| Compound | System | Functional | Remark | Arrhenius parameter Ea for the rate constant from the adsorbed state at 250 °C [eV] | log10 of the rate constant from the adsorbed state in s⁻¹ at 250 °C | log10 of the reverse rate constant in s⁻¹ at 250 °C | log10 of the reaction probability per impingement at T = 250 °C |
|---|---|---|---|---|---|---|---|
| amorphous SiO2 with 4.1 OH per nm² | reaction O-H* + Hf(NMe2)4 → O-Hf(NMe2)3* + HNMe2 (Hf(NMe2)4 = tetrakis(dimethylamido)hafnium) at a full inhibitor layer of (3-aminopropyl)triethoxysilane (bound by APTES + H* → SiC7H18NO2* + C2H6O; 1.4 per nm²), 1.45 nm² cell, gas at 10 Pa | transition-state theory on ωB97M-V//r2SCAN+rVV10 | not checked against measurements; from a constrained structure, not a true saddle; one patch of a glass that a learned potential made; the slab has a lower form; with estimated vibrations | 0.11 | 11.6 | 7.6 | -0.5 |
| amorphous Si3N4 with 4.3 NH2 and 4.3 NH per nm² | reaction N-H* + LaCp3 → N-La(C5H5)2* + CpH (LaCp3 = tris(cyclopentadienyl)lanthanum), 1.16 nm² cell, gas at 10 Pa | transition-state theory on rev-vdW-DF2//r2SCAN+rVV10 | this method missed its lab check on sticking probabilities; crowded by its periodic images; its edge-sharing tetrahedra may be unusually reactive; one patch of a glass that a learned potential made; the slab has a lower form | 0.82 | 5.5 | 10.3 | -0.9 |